Computed values

| crystal | case | method | kinetic energy of the Al(OH) along the normal (at 6.57 fs) [eV] | kinetic energy of the Al(OH) along the normal (at 13.5 fs) [eV] | kinetic energy of the Al(OH) along the normal (at 21.32 fs) [eV] | kinetic energy of the Al(OH) along the normal (at 31.78 fs) [eV] | kinetic energy of the Al(OH) along the normal (at 43.78 fs) [eV] | kinetic energy of the Al(OH) along the normal (at 58.78 fs) [eV] |
|---|---|---|---|---|---|---|---|---|
| AlN(10-10) with a single OH on each outermost Al and a single H on each outermost N | recoil ejection of Al(OH) from the surface, T = 0 K, supercell area 0.93 nm², one trajectory following a 15.55 eV outward normal recoil of the whole Al(OH) species, with its Al atom 2.16 Å deeper than the topmost atom and 3 Al–N bonds to the surface | r²SCAN molecular dynamics | 13.90 | 10.70 | 7.55 | 4.64 | 2.88 | 1.70 |